DFT results

DFT (PBEsol) predicts that Cu3Ni (Pm-3m) has an electron-phonon coupling parameter of 0.098 and an electron mean free path at 300 K of 28.55 nm.

r2SCAN meta-GGA predicts that Ni4SiY (Cmmm) has an electron-phonon coupling parameter of 0.265 and an electron mean free path at 300 K of 8.437 nm.

r2SCAN meta-GGA predicts that Mo2AsP (Pmc21) has an electron-phonon coupling parameter of 0.506 and an electron mean free path at 300 K of 3.541 nm.

r2SCAN meta-GGA gives palladium (Fm-3m) an electron-phonon coupling parameter of 0.384 and an electron mean free path at 300 K of 7.739 nm.